At the RPBE at r2SCAN's lattice level, the Be_Si–O_i center in 4H-carborundum (4H polytype, charge state 0, point group Cs) shows a bond length r(Be–O) at the defect centre (96-site cell, one-point Brillouin-zone sampling) of 1.513 Å.